Formula & Case & Method & Remark & Result \\
\hline
capacitor at V = 0 (film: wurtzite Al0.67Sc0.33N (0001), both electrodes: TiN (111) with Ti termination) & 8 cation planes thick, ordered alloy with zigzag chains of the rarer cation, rock-salt TiN strained to fit the film, abrupt single-domain model, with Mo in place of the metal of the electrode's first plane at its top interface & r2SCAN+rVV10 & not checked against measurements; the electrode is strained by up to 5.6%; an electrode reconstructed & difference in average electron barrier height of the two interfaces (polarization up minus down) -0.11 eV; energy asymmetry between the polar states, E(Pup) − E(P_down) -0.55 J/m2; first-order estimate of the voltage applied to the top electrode for equal stability of both polarities 0.24 V \\
Pca2_1 Hf0.5Zr0.5O2(111) ferroelectric capacitor with Pt(111) electrodes under short-circuit boundary conditions & 6 cation planes thick, ordered alloy, fcc Pt strained to fit the film, abrupt single-domain model, polarization counted from cubic fluorite, with Si in place of all the outermost cations at its top interface & r2SCAN+rVV10 & not checked against measurements; an electrode reconstructed; rough, as the potential in the film isn't linear & difference in average electron barrier height of the two interfaces (polarization up minus down) -0.98 eV \\